DFT results

Q: What does r²SCAN give for the 99Ru Mössbauer spectrum of RuPt (P4/nmm)?
A: The isomer shift at Ru nuclei with respect to a metallic Ru absorber is -0.07 mm/s, the Ru quadrupole coupling constant is -0.04 mm/s, the electric field gradient Vzz at Ru is -0.49 ×10²¹ V/m² and the quadrupole asymmetry parameter for ruthenium is 0.00.

Q: What does r²SCAN give for Ti5MnCo6 (Cmmm, orthorhombic)?
A: The electric field gradient Vzz at Mn is 0.35 ×10²¹ V/m², the quadrupole asymmetry parameter for manganese is 0.04, the absolute value of the nuclear quadrupole coupling constant of manganese is 2.82 MHz and the highest nuclear quadrupole resonance frequency of manganese is 0.844 MHz.